Simulation summary

Formula; Symmetry; Theory; Remark; Result
ScCrS2; P-3m1; r²SCAN; -; "maximum local magnetic moment 3.70 μB; μ_0M_s 0.00 T; absolute spin polarisation at the Fermi level 0.0 %; energy by which FM order is favored over the best competing order -69 meV per magnetic atom"
ZrVGe; I4/mmm; r²SCAN; -; "maximum local magnetic moment 1.26 μB; μ_0M_s 0.00 T; absolute spin polarisation at the Fermi level 0.0 %; energy by which FM order is favored over the best competing order -49 meV per magnetic atom"
Mg2 O4 Tc1; Imma, No. 74; r²SCAN; -; "maximum local magnetic moment 1.75 μB; μ_0M_s 0.45 T"
Ce1 Ni1 Pd8; P4/m, No. 83; r²SCAN; -; "maximum local magnetic moment 1.12 μB; μ_0M_s 0.09 T; absolute spin polarisation at the Fermi level 47 %"
Cl6 Co1 Rb2; Fm3̄m, No. 225; r²SCAN+U+rVV10; the magnetic order is undecided; "maximum local magnetic moment 0.13 μB; μ_0M_s 0.05 T; absolute spin polarisation at the Fermi level 68 %; energy by which FM order is favored over the best competing order 2 meV per magnetic atom"
Co1 Pt2 Zn1; P4/mmm, No. 123; r²SCAN; -; "maximum local magnetic moment 2.18 μB; μ_0M_s 0.00 T; absolute spin polarisation at the Fermi level 0.0 %; energy by which FM order is favored over the best competing order -105 meV per magnetic atom"
Co1 O2; Pnnm, No. 58; r²SCAN; -; "maximum local magnetic moment 0.55 μB; μ_0M_s 0.46 T; absolute spin polarisation at the Fermi level 100 %; energy by which FM order is favored over the best competing order 56 meV per magnetic atom"
Ba3 Ni2 O9 Ta1; Cm, No. 8; r²SCAN+U; -; "maximum local magnetic moment 2.02 μB; μ_0M_s 0.17 T"